Crystal, Theory, Defect relaxation energy for the first captured electron [eV], Optical trap depth E_opt for the first electron [eV], Binding energy [eV]
4-fold vacancy in HfO2 (Δμ(O) = −4 eV), "VASP (HSE06 single points, Freysoldt)", 1.39, 3.81, 0.000